Computed values

HSE12 run on MnFe₆CoB₄ (space group Cmm2, orthorhombic), neutral vacancy on the iron sublattice (next to 4 B, 10 Fe and 1 Mn), supercell of 36 atoms finished: DOS within ~0.4 eV of EF = 0.227 states/eV per atom, spin polarization around the Fermi energy = -3.07 %, total spin magnetic moment of the cell = 59.27 μB, largest on-site spin moment = 3.550 μB
r²SCAN run on La6CoZn2 (space group P-62m), Al substituting for Zn, 1 in 6 finished: a = 8.825 Å, lattice parameter c = 3.789 Å, average bond length at the dopant site (11 nearest neighbors) = 3.404 Å, change in cell volume per atom = 0.207 %
PBEsol run on Cs₂PdTe₂ (space group Immm, orthorhombic) finished: conduction-band effective mass = 0.62 m_0
PBEsol run on (001)-oriented CoNiSi₂ surface (space group P2₁, monoclinic), 13.3 Å thick film finished: WF = 4.8 eV